Calculated properties

Crystal & Symmetry & observed & Method & Formation enthalpy [eV atom⁻¹] \\
\hline
Ca$_{3}$As$_{2}$O$_{8}$ & C2/c & Ca3As2O8 (R3c): formation enthalpy = -3298.7 kJ/mol (single crystal, 298 K) & r2SCAN meta-GGA & -2.48 \\
Mo5N3 & P63/mmc & - & r2SCAN meta-GGA & -0.38 \\
Al$_{5}$V$_{2}$Ge & P4/mmm & - & r2SCAN meta-GGA & -0.26 \\
Bi$_{17}$RhMg$_{18}$CaNa$_{17}$ & P4mm & - & r2SCAN+rVV10 & -0.49 \\
Y2Si2O7 & Pcca & - & GGA-PBEsol & -3.23 \\
AlZrTe & P4/nmm & - & r2SCAN meta-GGA & -0.68 \\
Li8Mg3Zn3S10 & Pmm2 & - & r2SCAN meta-GGA & -1.39 \\
CrTb$_{8}$Te$_{13}$Cl & Cmc2$_{1}$ & - & r2SCAN meta-GGA & -1.59 \\